First-principles data

Q: What does DFT-r2SCAN give for the (103) facet of Al₄GaCuSe₈ [P4̄2m] (outermost layer half a plane of CuGa, subsurface 2 Se)?
A: The workfunction is 5.25 eV.

Task: estimate the DFT-r2SCAN result for the (101̄1) facet of GaHf₂C [P6₃/mmc] (outermost layer Hf, subsurface C).
Answer: workfunction 3.55 eV

Task: estimate the r2SCAN+rVV10 result for the (101) surface of CuIn2AsSe2 [I-4m2] (ending in As over In).
Answer: workfunction 5.16 eV

Q: What does DFT-r2SCAN give for the (011) facet of Al₄Tb [Imma] (outermost layer Tb, subsurface Al)?
A: The workfunction is 2.72 eV.

Task: estimate the DFT-r2SCAN result for the (101) facet of Ga₃Nd₅ [I4/mcm] (outermost layer half a plane of Nd, subsurface Nd and Ga).
Answer: workfunction 2.83 eV

Q: What does DFT-r2SCAN give for the (10-11) surface of YNiCu4 [P-6m2] (ending in half a plane of Cu over Cu and Ni)?
A: The workfunction is 4.31 eV.

Q: What does DFT-r2SCAN give for the (101̄1) facet of NiMn₃ [P6₃/mmc] (outermost layer 2 Mn, subsurface 2 Mn)?
A: The workfunction is 3.51 eV.

Task: estimate the DFT-r2SCAN result for the (100) facet of Fe₃Si₄ [C2/m] (outermost layer Si, subsurface Fe).
Answer: workfunction 4.70 eV

In the lab, Cu3N (Pm-3m) shows a work function of 5.06 eV.
Task: estimate the DFT-r2SCAN result for the (210) facet of cubic tricopper nitride (outermost layer Cu₂N, subsurface Cu).
Answer: workfunction 4.65 eV

Q: What does DFT-r2SCAN give for the (100) facet of Sc₆GeS₄ [Cmcm] (outermost layer Sc₆GeS₄, subsurface Sc₆GeS₄)?
A: The workfunction is 3.20 eV.

Task: estimate the DFT-r2SCAN result for the (011) surface of Sc5SeS4 [Immm] (ending in Sc over S, Sc, S, Sc, S, Sc and S).
Answer: workfunction 2.91 eV

Task: estimate the DFT-r2SCAN result for the (101̄1) facet of Pb₂Ti₆O [P3̄m1] (outermost layer 2 Ti, subsurface 2 Ti).
Answer: workfunction 3.64 eV

Task: estimate the DFT-r2SCAN result for the (110) facet of Al₈Fe₂La [Pbam] (outermost layer 2 Al (out of 3 Al), subsurface Al).
Answer: workfunction 3.94 eV

Q: What does DFT-r2SCAN give for the (100) surface of Cu3AsSe2S2 [Fmm2] (ending in CuAsSe2 over Cu2S2)?
A: The workfunction is 5.57 eV.

Q: What does DFT-r2SCAN give for the (111) facet of Ag₂PO₄ [Fddd] (outermost layer Ag, subsurface O)?
A: The workfunction is 6.05 eV.

Q: What does DFT-r2SCAN give for the (001) facet of Pd₂NpSi₂ [I4/mmm] (outermost layer Np, subsurface Si)?
A: The workfunction is 2.59 eV.